ZnGeN2 in P-4m2 by r2SCAN -> bulk modulus 191 GPa